DFT results

compound, case, functional, remark, result
"Ca/Mo co-substituted Pca2₁ ZrO2 (Ca on 6.25% of cation sites, Mo on 6.25% of cation sites)", "zero external stress, single Zr28Ca2Mo2O64 SQS cell, concerted ferroelectric switching via tetragonal geometry", HSE06 on r²SCAN+rVV10 geometries, -, calculated band gap E_g (at the transition state) 3.42 eV
"(Mg,W)-codoped HfO2 in the non-polar Pbcn phase, with Mg on 6.25% and W on 6.25% of cation sites", "fully relaxed, single Hf28Mg2W2O64 SQS", HSE06 on r²SCAN+rVV10 geometries, not checked against measurements, calculated band gap E_g (counting any defect levels) 4.30 eV
Pca2₁ ZrO2 with 12.5% V on cation sites and 6.25% N on anion sites, "zero external stress, single Zr28V4O60N4 SQS cell, lowest-lying free (unconstrained) switching path found, 32-f.u. cell", HSE06 on r²SCAN+rVV10 geometries, the polar phase is strongly distorted; a more distorted form of the stress-free polar phase is lower, calculated band gap E_g (at the transition state) 3.34 eV
zinc blende AlN with Ca on 6.25% of the cation sites and compensating vacancies on 2.08% of the N sites, "stress-free, one quasi-random Al45Ca3N47 cell", r2SCAN, the same calculation in HSE06 missed its lab check, calculated band gap E_g (counting any defect levels) 0.93 eV
monolayer MoSe2 on a polar monolayer of α-In2Se3-type In2S3, "2×2 on √3×√3 cells, rotated by 30°, the polar layer strained to fit, the polar layer's dipole away from MoSe2, which lies on its sixfold side", optB86b-vdW, "not checked against measurements; rough, as the gap is nearly or fully closed", calculated band gap E_g 0.02 eV
polar orthorhombic (Pca21) HfO2 with La on 12.5% of the cation sites and compensating vacancies on 3.12% of the O sites, "(001) film at +2% biaxial strain, one quasi-random Hf28La4O62 cell, lowest unconstrained path found for polarization reversal in 32 formula units", HSE06 on r²SCAN+rVV10 geometries, the polar phase is strongly distorted, calculated band gap E_g (at the transition state) 5.23 eV
wurtzite ZnO with Mn on 16.7% of the cation sites, "stress-free, one quasi-random Zn40Mn8O48 cell, uniform polarization reversal through the layered hexagonal structure", HSE06 on r²SCAN+rVV10 geometries, "a structure has almost no gap, so the k-mesh may be too coarse; an electronic state is unsure", calculated band gap E_g (at the transition state) 0.91 eV
"AlN, layered hexagonal, buckling suppressed by constraint, cation-site dopants Mg (8.33%) and Si (8.33%)", "pinned to the wurtzite polymorph's (0001) surface mesh, biaxial in-plane strain of +3%, cation disorder from a single Al40Mg4Si4N48 SQS", HSE06 on r²SCAN+rVV10 geometries, this method missed its lab check, calculated band gap E_g (counting any defect levels) 4.47 eV
Ba-doped tetragonal (P42/nmc) Hf0.5Zr0.5O2 with Ba on 6.25% of cation sites and compensating vacancies on 3.12% of O sites, "film constrained in plane to the (111) net of the polar phase, biaxially strained by 0%, own lowest-energy orientation, alloy modeled by one Hf15Zr15Ba2O62 SQS", HSE06 on r²SCAN+rVV10 geometries, "not checked against measurements; the tetragonal cell is distorted, and is tetragonal only on average", calculated band gap E_g (counting any defect levels) 5.54 eV
Zn/F co-substituted rutile TiO2 (1 Ti-site Zn and 2 O-site F per 16 f.u.), "lowest-energy configuration in the search, zero-stress geometry, symmetry C2/m", HSE06 on r²SCAN+rVV10 geometries, not checked against measurements, calculated band gap E_g 3.54 eV
"AbbA BccB-stacked GaSe-type In2SeTe bilayer, upper layer Te-In-In-Se and lower layer Se-In-In-Te from the bottom", "sites labeled bottom to top, uppercase for anions and lowercase for cations", optB86b-vdW, not checked against measurements, calculated band gap E_g 0.81 eV
ferroelectric orthorhombic Hf0.5Zr0.5O2 (space group Pca21) with 6.25% of the anion sites occupied by Se, "fully relaxed, single Hf16Zr16O60Se4 SQS", LDA, not checked against measurements, calculated band gap E_g (counting any defect levels) 1.69 eV